First-principles data

Q: What does r2SCAN meta-GGA give for orthorhombic NbRh6Be5 in #71?
A: The net magnetic moment μ is 0.0 μB/atom.

Q: What does r2SCAN meta-GGA give for K2NiF4-type dicalcium germanate?
A: The net magnetic moment μ is 0.0 μB/atom.

Q: What does r2SCAN meta-GGA give for tetragonal Hf2NiAl8 in #123?
A: The net magnetic moment μ is 0.0 μB/atom.

Task: estimate the r2SCAN meta-GGA result for Ba2YO4 in I4/mmm.
Answer: net magnetic moment μ 0.1 μB/atom

Task: estimate the r2SCAN+U result for trigonal CaNi2F6 in #162 (remark: the magnetic order is undecided).
Answer: net magnetic moment μ 0.4 μB/atom

Q: What does r2SCAN meta-GGA give for cubic Tc2FeSi in #225?
A: The net magnetic moment μ is 0.0 μB/atom.

Task: estimate the r2SCAN+U result for CaCuF4 in I4/mcm.
Answer: net magnetic moment μ 0.0 μB/atom

Q: What does HSE06 hybrid DFT give for Ga2O3 in Cc?
A: The net magnetic moment μ is 0.0 μB/atom.